Computed values

With PBEsol, we obtain for Rb3SbTe3 (R3m, rhombohedral) (remark: doubtful) a static permittivity of 9. Calculations on In4PAsBi2 (P-42m, tetragonal) (lattice parameters set to In4PAsSb2 values) with PBEsol yield a density of states within about 0.2 eV of the Fermi level of 0.041 states/eV per atom. Calculations on SnPbSSe (R3m, rhombohedral) (under biaxial strain of +2.4% in the (0001) plane) with HSE06 yield an energy relative to the unstrained cell of 6.657 meV/atom and a mean in-plane stress, positive in tension of 1.808 GPa. With r²SCAN, we obtain for Ga3In2As2Sb3 (Imm2, orthorhombic) a volume of 29 Å³/atom. Calculations on Cs4TeSeS4 (Cm, monoclinic) with vdW-DF-cx yield an energy of mixing from Cs2SeS2 and Cs2TeS2 in the Cmc21 structure of 1.007 meV/atom. Calculations on Be2Si2PBi3 (C2) with r²SCAN+D4 yield an energy of formation of 0.2 eV/atom. Calculations on Ga6Ir2CeLa (Amm2, orthorhombic) with r²SCAN yield an energy of formation of -0.7 eV/atom. Calculations on TiWTaC3 (R3, rhombohedral) with PET-OMAD-S (machine-learned potential) yield an elastic constant C44 of 111.3 GPa, a Poisson's ratio (Hill average) of 0.278, a longitudinal speed of sound in a polycrystal of 6.314 km/s, a transverse speed of sound in a polycrystal of 3.503 km/s and an elastic Debye temperature of 528.1 K. Calculations on Sc4Cu3 (R-3m) (on the lattice of Sc4Ir3) with LDA yield a density of states within about 0.2 eV of the Fermi level of 1.097 states/eV per atom. With HISS, we obtain for Pb4CGe3 (P3m1, trigonal) a lowest optical phonon at the zone centre (negative if imaginary) of 16.90 cm⁻¹. Calculations on LiPd2Cu9 (P-3m1) with HSE06 yield a density of states within about 0.4 eV of the Fermi level of 0.218 states/eV per atom, a shear modulus (Hill average) of 40.02 GPa, a Young's modulus (Hill average) of 107.8 GPa, a highest zone-centre vibration of the computed cell of 371.1 cm⁻¹, an energy of mixing from PdCu3 and LiCu3 in the Pm-3m structure of -14.06 meV/atom and a Poisson's ratio (Hill average) of 0.347. With PBEsol, we obtain for ordered Mg0.2Hg0.8Te (I-4m2, tetragonal) (remark: without LO-TO splitting) a top optical phonon of 257 cm-1.